DFT results

[r2SCAN with half a core hole] amorphous InGaZnO4 (cooled at 270 K/ps), O atom (neighbours Ga at 1.92 Å (which has 4 O), Zn at 2.03 Å (4 O), Zn at 2.07 Å (3 O), In at 2.12 Å (5 O); 2.48 Å from the defect) at an O vacancy (charge 0; the missing O was bonded to 2 In and 1 Zn; nearest metals Zn at 1.7 Å, In at 1.9 Å, In at 2.4 Å, Zn at 2.9 Å and Zn at 3.1 Å), 1 eV broadening, energy scale calibrated to ZnO's measured peak (remark: such values missed their lab check; a learned potential made the glass): onset of the O K-edge absorption (where the cross-section reaches 0.25 Mb) = 531.70 eV, centroid of the O K-edge absorption (over 528 to 548 eV) = 538.47 eV, peak energy of the O K-edge absorption (the only peak) = 538.0 eV